{"compound": "Ni2InSb", "space_group": "Pmn21", "system": "(100) surface, 7.7 Å film", "method": "DFT-LDA", "electron work function [eV]": 4.67}
{"compound": "Co4HfZrSi4", "space_group": "C2/m", "system": "(010) surface, 7.5 Å film", "method": "PW91", "electron work function [eV]": 4.55}
{"compound": "CoAuCuIn(110) surface", "space_group": "F-43m", "system": "thickness t = 4.3 Å", "method": "AM05", "electron work function [eV]": 4.29}
{"compound": "BiTaS2Se2", "space_group": "Cm", "system": "ultrathin sheet, layer count 2", "method": "rSCAN", "remark": "doubtful", "electron work function [eV]": 5.91}